Simulation summary

formula & symmetry & system & method & remark & result \\
\hline
Si(100)-2×1 saturated with one NH$_2$ and one H per dimer (NH$_2$ groups aligned on one side of the row) & - & band of the antisymmetric N-H stretch of NH2 bonded to Si (4 modes per cell) at the reacting site before the step N-H* + HfCl4 → N-HfCl3* + HCl, cell area 1.2 nm² & rev-vdW-DF2 & not checked against measurements & absolute IR intensity A per cell (E-field perpendicular to the surface) 1.5 km/mol \\
amorphous In-Ga-Zn oxide (In:Ga:Zn = 2:1:1) & - & Zn atom (neighbours O at 1.90, 1.95 and 2.02 Å; H at 1.68 Å; nearest metal Zn at 2.63 Å; 1.68 Å from the defect) at interstitial H (charge -1; as H on metal; nearest metals Zn at 1.7 Å, Zn at 1.7 Å, In at 2.5 Å, Ga at 3.0 Å and Zn at 3.2 Å) & LAK on r²SCAN geometries & such values missed their lab check; a learned potential made the glass; usually not the lowest form at this charge & ⁶⁷Zn quadrupole coupling constant (C_Q) -23.3 MHz; quadrupole asymmetry parameter η 0.45 \\
InGaZnO$_4$ (amorphous) & - & O atom (bonded to 2 Ga and 1 Zn; 1.89 Å from the defect) at interstitial H (charge +1; as a hydroxyl; nearest metals Zn at 2.4 Å, Zn at 2.5 Å, Zn at 2.5 Å, In at 2.7 Å and Ga at 2.9 Å) & r2SCAN & not checked against measurements; a learned potential made the glass; without the cell's charged background, about 0.2 eV higher per unit of positive charge; with the core hole its sign may differ & initial-state O 1s core-level shift (CLS) from the mean O binding energy in the defect-free film 0.46 eV; ΔE$_B$(O 1s, initial state) with respect to the same site in the defect-free cell 0.38 eV \\
monoclinic gallium oxide & - & C substitutional on O paired with a Ga self-interstitial, charge +3, on the Ga site with 4 O at 1.84 to 1.87 Å and the O site with 3 Ga at 1.84 to 1.94 Å, atom: Ga with 3 O at 1.80 to 2.00 Å and 1 C at 1.91 Å, part of the defect & PBEsol ΔSCF on r²SCAN geometries & such values missed their lab check, which had only other elements & Ga 2p BE shift referenced to the mean over Ga sites in the pristine host 0.99 eV \\
gaseous Hf(NEtMe)2⁻ & - & doublet, anion of: bis(ethylmethylamido)hafnium & ωB97X-D3(BJ) & more diffuse functions might bind the anion more & Hirshfeld charge q(Hf) -0.16 e; Hirshfeld charge on each ethylmethylamido ligand -0.42 e; Hirshfeld N$_α$ − N$_β$ for the Hf atom 0.95; Hirshfeld spin population on each ethylmethylamido ligand 0.02 \\
bare W(100) slab & - & one impact of a neutral 8 eV He atom, incident along the normal, on a line that passes 1.21 Å from W at the top and 1.58 Å from W at the top, slab at 0 K, at the moment of the greatest force on the projectile & RPBE on r²SCAN geometries & not checked against measurements; one trajectory, not a mean & potential energy V (zero for the slab at rest with the projectile far away) 7.69 eV \\
Mo & Im-3m & in shear on (110) along [1-11], other stresses relaxed & RPBE & the same calculation in r2SCAN missed its lab check & ideal shear strength τ$_{max}$ (first peak of true stress vs. strain) 15.0 GPa \\
clean m-HfO$_2$(001) & - & N atom (bonded to 2 H and C, and to Hf of the surface; donating an H bond to O) of intact adsorbed aniline, surface concentration Γ = 0.95 nm⁻² & r²SCAN on r²SCAN+rVV10 geometries & the surface is metastable, as it has a lower form & Bader effective charge of nitrogen in the ground state -1.34 e; Bader charge of N with the core hole (hole charge included) -1.32 e; adsorbate's uptake of Bader electrons in response to core ionisation (overstates the charge transfer) 0.17 \\
amorphous ternary oxide containing gallium and zinc in a mole ratio of 1 to 1 & - & O atom (bonded to 2 Ga and 1 Zn at 1.80 to 1.93 Å), defect-free, melt-quenched sample 1 & r2SCAN & such values missed their lab check; a learned potential made the glass & C_Q(¹⁷O) 5.48 MHz; quadrupole asymmetry parameter η 0.47 \\
amorphous Ga-Zn-O (Ga:Zn = 1:2) containing one interstitial N$_2$ molecule & - & relative to gas-phase N$_2$ with the Fermi level at the bottom of the conduction band, in the configuration beside a void that for defect charge 0 is molecular N$_2$, one nitrogen atom bonded to no metal and the other to zinc at 2.47 Å & HSE06 (relaxed in HSE06) & a learned potential made the glass; not checked against measurements; without dispersion; one site in one model & defect formation energy, q = 0 0.98 eV \\
amorphous SiO$_2$ with 4.1 OH/nm² & - & reaction O-H* + (O)2Sn(NMe2)2* → (O)3Sn(NMe2)* + HNMe2 (later ligand exchange; following O-H* + Sn(NMe2)4 → O-Sn(NMe2)3* + HNMe2 and then O-H* + O-Sn(NMe2)3* → (O)2Sn(NMe2)2* + HNMe2; the grafted Sn is bonded to two O of the surface), 1.45 nm² surface cell & RPBE//r²SCAN+rVV10 & not checked against measurements; may be largely strain; one patch of a glass that a learned potential made & reaction energy to the separated products 0.23 eV; surface reaction energy excluding product desorption -0.29 eV; E$_{des}$ of the gaseous product 0.51 eV \\
bare InN(10-10) surface & - & reaction NH3(g) → NH2* + H* (dissociative adsorption; NH2 goes to the In atom and H to the N atom) at two bonded surface atoms (bare In and bare N), 1.61 nm² surface cell & HSE06-D3(BJ)//r²SCAN+rVV10 & r2SCAN+rVV10 missed its lab check on barriers & transition-state energy relative to the adsorbed state 0.75 eV; apparent activation energy (TS relative to the separated reactants) -0.71 eV; activation energy of the reverse reaction 1.55 eV \\
Al(C$_2$H$_5$)(CH$_3$O)* → Al(CH$_3$O)* + C$_2$H$_5$* on Al-terminated Al$_3$Ta(110) & - & - & harmonic transition-state theory on RPBE//rev-vdW-DF2 & - & log10 of the rate constant of the forward reaction in s⁻¹ at 200 °C 0.3; log10 of the rate constant of the forward reaction in s⁻¹ at 300 °C 2.3; log10 of the rate constant of the forward reaction in s⁻¹ at 400 °C 3.8; log10(k$_{rev}$/s⁻¹) at 300 °C, per site at unit coverages 9.9 \\
free-standing slab model of the anatase (I41/amd) TiO$_2$ (110) surface containing 8 cation layers & - & unpassivated & one-shot HSE06 on r²SCAN+rVV10 orbitals and geometries & not checked against measurements; one-shot gaps come out too wide in this compound; the k-mesh can miss a band edge & E$_{vac}$ − E$_{CBM}$ averaged over both faces 3.52 eV; calculated energy gap (counting any surface states) 4.48 eV \\
hexagonal Al3 Zr4 & P6/mmm & - & RPBE + Boltzmann transport & the same calculation in r2SCAN missed its lab check & a-axis phonon-limited resistivity at 673 K 83.1 μΩ·cm; phonon-limited electrical resistivity along c at 673 K 41.5 μΩ·cm; direction-averaged phonon-limited resistivity at 673 K 62.3 μΩ·cm \\
gas-phase reaction Pt(MeCp)(CH3)3 → Pt(CH3)2 + cyclo[C(CH3)CHCH(CH3)CHCH] & - & - & r²SCAN-D4//PBE0-D3(BJ) & not checked against measurements & reaction enthalpy Δ$_r$H at T = 298 K 150.5 kJ mol⁻¹ \\